First-principles data

1. quartz (SiO₂) [P3₂21, #154], defect pair of As incorporated on the Si sublattice and C incorporated on the O sublattice, charge 0, spin 1/2, about C1 symmetry, nucleus: O with 1 C at 1.35 Å and 1 Si at 1.64 Å, 1.35 Å from the atom with the most spin: HSE06 Fermi contact hyperfine coupling a_iso of ¹⁷O -26.6 MHz, A_dip(¹⁷O) (A∥ = A_iso + 2A_dip) -19.9 MHz, e²qQ/h for ¹⁷O -9.72 MHz, quadrupole asymmetry parameter 0.57, N↑ − N↓ in the atom's Voronoi cell 0.112 electrons, atomic s spin population ρs (PAW sphere) 0.003 electrons
2. monoclinic HfO2 [P21/c], Si on Hf's site next to a vacancy of O, charge +1, spin 1/2, on the O site with 3 Hf at a mean 2.08 Å, about C1 symmetry, nucleus: O with 3 Hf at 2.04 to 2.11 Å, 3.53 Å from the atom with the most spin: PBEsol on HSE06 geometries (remark: this charge is never the stable one) Fermi contact hyperfine coupling a_iso of ¹⁷O -12.3 MHz, A_dip(¹⁷O) (A∥ = A_iso + 2A_dip) -3.40 MHz, e²qQ/h for ¹⁷O 0.68 MHz, N↑ − N↓ in the atom's Voronoi cell 0.054 electrons
3. ordered Hf₀.₅Zr₀.₅O₂ [Pc, #7], C incorporated on the O sublattice, polar orthorhombic phase, Hf and Zr in alternate (001) planes, charge -1, spin 1/2, on the O site with 2 Hf and 2 Zr at a mean 2.19 Å, about C1 symmetry, nucleus: O with 2 Zr at 2.02 to 2.16 Å and 1 Hf at 2.15 Å, 2.84 Å from the atom with the most spin: PBEsol on HSE06 geometries (remark: this charge is never the stable one) Fermi contact hyperfine coupling a_iso of ¹⁷O -5.51 MHz, A_dip(¹⁷O) (A∥ = A_iso + 2A_dip) -2.99 MHz, e²qQ/h for ¹⁷O 1.18 MHz, N↑ − N↓ in the atom's Voronoi cell 0.019 electrons
4. monoclinic ZrO₂, Ti incorporated on the Zr sublattice, charge +1, spin 1/2, about C1 symmetry, nucleus: O with 1 Ti at 2.07 Å and 2 Zr at 2.26 to 2.30 Å, with the most spin: DD-PBE0 on HSE06 geometries (remark: a lower, rearranged state exists) Fermi contact hyperfine coupling a_iso of ¹⁷O -43.8 MHz, A_dip(¹⁷O) (A∥ = A_iso + 2A_dip) -121 MHz, e²qQ/h for ¹⁷O -13.7 MHz, N↑ − N↓ in the atom's Voronoi cell 0.820 electrons